According to r²SCAN-D4/SMD//B3LYP-D4, the aqueous reaction of water with the SiGe model cluster Ge(GeH3)2(OH)-SiH3 that breaks the Ge–Si bond (model with 3 extra explicit waters, reacting directly in pure water without forming an adduct) (remark: this method missed its lab check; ωB97M-V's barriers for Ge and SiGe are far above those from measured etch rates) has a Gibbs free energy barrier at 25 °C (largest rise from the reactants or any preceding minimum) of 162.8 kJ/mol and a log10 of the reaction rate per bond in 1/s from the Eyring equation for pure water at 25 °C of -15.7.
At the LC-ωPBE-D3(BJ)/SMD//B3LYP-D4 with no outer waters and a literature proton hydration energy level, the aqueous half-reaction [Cu(C3H4N2)(H2O)5]²⁺ + e⁻ ⇌ [Cu(C3H4N2)(H2O)3]⁺ + 2 H2O (ligand, in any protonation state: pyrazole) (remark: the same calculation in ωB97M-V/SMD missed its lab check; the method's mean absolute error on like measurements is 0.44 V) shows a standard electrode potential relative to the standard hydrogen electrode (SHE) of 0.82 V.
According to r²SCAN ΔSCF on r²SCAN+rVV10 geometries, a C atom (bonded to 3 H and C) of intact adsorbed Pt(MeCp)Me3 on Ru(0001)-(2×2) with 0.25 ML of O in hcp sites (surface coverage 0.99 nm⁻²) (remark: not checked against measurements; partly dissociated, with a bond stretched by over 18%) has a core-level C 1s binding-energy shift (relative to C bonded to 3 H and C in gaseous Pt(MeCp)Me3, after adding the adsorbate-free surface's work function) of -0.66 eV, an initial-state part of the C 1s shift (relative to C bonded to 3 H and C in gaseous Pt(MeCp)Me3, after adding the adsorbate-free surface's work function) of 0.82 eV and a final-state (screening) part of the C 1s shift (relative to C bonded to 3 H and C in gaseous Pt(MeCp)Me3, after adding the adsorbate-free surface's work function) of -1.48 eV.
According to r²SCAN on HSE06 geometries, a Zn vacancy (V_Zn) in O1 Zn1 (charge 0, spin 1, about Cs symmetry, nucleus: Zn with 4 O at 1.93 to 2.01 Å, 2.01 Å from the atom with the most spin, mean of 2 alike) has a zinc-67 nuclear quadrupole coupling constant (NQCC) of 10.8 MHz and a Voronoi spin population of the atom of 0.015 electrons.
According to ωB97M-V//r²SCAN+rVV10, AlMe3 adsorbed on amorphous Si3N4 with 4.3 NH2 and 4.3 NH per nm² (molecularly adsorbed at 0.86 per nm²) (remark: not checked against measurements; one small patch, and a learned potential made the glass; the surface is metastable, as it has a lower form) has an E(adsorbate/surface) − E(surface) − ½E(Al2Me6) of -1.17 eV.
According to PBEsol + dilute-defect thermodynamics, a La vacancy (V_La) in Al2 La1 (Fd-3m) (remark: not checked against measurements) has an effective energy of formation of the defect at low temperature, stoichiometric crystal of 1.48 eV.
At the HSE06 on r²SCAN geometries level, a Zn atom (with a share of the trapped electrons; neighbours O at 1.98, 2.00 and 2.07 Å; nearest metal Ga at 2.35 Å; 5.37 Å from the defect) at an O vacancy holding one H (charge -1; as H on metal; the missing O was bonded to 2 Ga and 1 Zn; nearest metals Zn at 1.6 Å, Ga at 1.8 Å, Zn at 3.0 Å, Ga at 3.2 Å and Zn at 3.3 Å) in amorphous gallium zinc oxide with an atomic Ga:Zn ratio of 1:2 (remark: such values missed their lab check; a learned potential made the glass; metals trap two of the electrons, and in HSE06 such forms are almost never as stable as charge +1; the sign means little, as η is near 1) shows a zinc-67 quadrupolar coupling C_Q of -20.5 MHz and an EFG asymmetry parameter η of 0.92.
According to ωB97M-V with measured sublimation enthalpies and rev-vdW-DF2's formation energy of the solid, the overall reaction NbBr5(g) + (13/4) SiH2Cl2(g) = NbSi2(s) + (5/4) SiBr4(g) + (13/2) HCl(g) (remark: this method missed its lab check) has a reaction enthalpy ΔH at T = 298 K of 1.69 eV.
According to CCSD(T)//PBE0-D3(BJ), the gas-phase reaction Zr(NMe2)3(NEtMe) → Zr(NHMe)(NMe2)3 + C2H4 (remark: not checked against measurements) has a one-step activation enthalpy at 298 K of 272.0 kJ/mol.
According to PBEsol, polar orthorhombic (Pca21) HfO2 (clamped to the polar phase's (011) plane at +3% biaxial strain, in its own lowest orientation) (remark: not checked against measurements) has a computed band gap of 4.38 eV.
According to harmonic transition-state theory on rev-vdW-DF2, CHCC(C)CHCHC* dissociation to CCHCHC(C)CC* + H* at the (211) surface of iridium (remark: this method missed its lab check on barriers) has a log10(k_f/s⁻¹) at 200 °C of 5.0, a log10(k_f/s⁻¹) at 300 °C of 6.5, a log10(k_f/s⁻¹) at 400 °C of 7.6 and a 300 °C reverse rate constant per site at unit coverages, log10(k/s⁻¹) of 5.8.
At the HSE06 level, C49 TiSi2 (Cmcm) (r2SCAN structure, axes a < c < b) shows a ballistic conductance per unit area across the (111) plane of 0.366 ×10¹⁵ S/m².
At the optB88-vdW//r²SCAN+rVV10 level, the reaction Ru(tmm)(CO)3 → Ru(tmm)(CO)2* + CO (Ru(tmm)(CO)3 = tricarbonyl(trimethylenemethane)ruthenium) on amorphous SiO2 with 4.1 F per nm² (1.45 nm² cell) (remark: r2SCAN+rVV10 missed its lab check on barriers; a lower path may exist; one patch of a glass that a learned potential made; the slab has a lower form) shows a barrier height measured from the adsorbed state of 2.14 eV and an apparent barrier (transition state vs. separated reactants) of 1.23 eV.
At the HSE06-D3(BJ)//r²SCAN+rVV10 level, the reaction GaCl3(g) → GaCl2* + Cl* (dissociative adsorption) at the two atoms of one dimer (bare As and bare As) on clean GaAs(001)-β2(2×4) (the dimer is a top one, 2.55 nm² cell) (remark: not checked against measurements) shows an adsorption energy prior to reaction, negative for binding of -1.85 eV and a reaction energy relative to the separated reactants of -1.07 eV.
At the r²SCAN-D4//ωB97X-D3(BJ) level, the gas-phase dissociative electron attachment e⁻ + AuMe(PMe3) → AuMe⁻ + PMe3 (remark: not checked against measurements) shows a thermochemical reaction threshold ΔE(0 K) of 1.42 eV.
According to harmonic transition-state theory on RPBE//rev-vdW-DF2, loss of one H atom from adsorbed Si2H6 to the surface, forming SiH3SiH2* and H*, on Si-terminated TaSi2(10-12) (remark: an adsorbate has partly split; it probably has a faster way to split; the saddle is mainly another motion than the bond's breaking; further bonds break past the saddle) has a log10(k_f/s⁻¹) at 200 °C of 12.4, a log10(k_f/s⁻¹) at 300 °C of 12.6 and a log10(k_f/s⁻¹) at 400 °C of 12.8.
According to r²SCAN-D4//ωB97X-D3(BJ), the gas-phase ion-pair formation e⁻ + La(SMe)3 → La(SMe)2⁺ + SMe⁻ + e⁻ (remark: not checked against measurements) has a thermochemical reaction threshold ΔE(0 K) of 7.26 eV.
According to optB86b-vdW on r²SCAN geometries, vacancy-mediated migration of Co in C1 Mo1 (P-6m2) (occupying the C lattice site, associated with a missing C atom) (remark: not checked against measurements) has an impurity–vacancy binding energy (positive if attractive) of 0.67 eV.
At the r2SCAN level, Cu self-diffusion along the Σ27 (115)[1-10] symmetric tilt grain boundary in fcc Cu (remark: this method missed its lab check; may depend on the cell's width) shows an activation energy difference relative to bulk diffusion, along the easiest direction of -0.75 eV.
According to r2SCAN, an O atom (bonded to 1 In, 1 Ga and 1 Zn; 2.63 Å from the defect) at interstitial H (charge -1; as H on metal; nearest metals Zn at 1.6 Å, Zn at 1.7 Å, Ga at 3.0 Å, In at 3.1 Å and Zn at 3.1 Å) in InGaZnO4 in a low-density amorphous state at 5.24 g/cm³ (remark: such values missed their lab check; a learned potential made the glass; usually not the lowest form at this charge; includes a lasting rearrangement of the glass) has an electric quadrupole coupling constant C_Q of the O-17 nucleus of 5.09 MHz and an EFG asymmetry parameter η of 0.54.
At the r²SCAN+rVV10 level, a single Ni adatom on monolayer MoS2 under 1.5% of biaxial tension shows a shortest adatom–S bond length at the saddle point of the hop with the lowest activation energy of 2.02 Å, an adatom height at the transition state of the easiest hop, relative to the clean surface's outermost atom of 1.02 Å, a q_Bader at the saddle point of the easiest hop of 0.40 e and an abs(m_s) of the adatom from Hirshfeld partitioning, saddle point of the lowest-barrier hop of 0.00 μB.
At the RPBE level, a regular Al-O bond near the interface of orthorhombic Hf0.5Zr0.5O2(100) on amorphous Al2O3 (1.1 Å into the amorphous Al2O3 from interface 1, total charge 0, reaction: Al-O + H2 → Al-H + H-O) (remark: one path at one site in one model; an end point may not be fully relaxed; not checked against measurements) shows an energy change from the isolated neutral site and gaseous H2 to the initial state of 2.30 eV, an E_TS relative to neutral site + H2(g) of 2.88 eV and an energy of the final state with respect to the neutral site plus free H2 of 2.69 eV.
According to rev-vdW-DF2, AlH2(N(CH3)2)* → AlH(N(CH3)2)* + H* on Al/Sc-terminated Al3Sc(111) (remark: this method puts whole depositions too far uphill) has a ΔE_rxn (species adsorbed separately) of -0.14 eV.
According to PBE0-D3(BJ)/SMD//B3LYP-D4, the hydrolysis of the Si–C bond in Si(OH)3-C(SiH3)3 (a cluster model of SiC or SiCO) by water in aqueous solution (alternative associative route rather than the lowest found, in neat water with 3 additional explicit waters) (remark: this method missed its lab check) has a Gibbs free energy barrier at 25 °C (largest rise from the reactants or any preceding minimum) of 120.2 kJ/mol.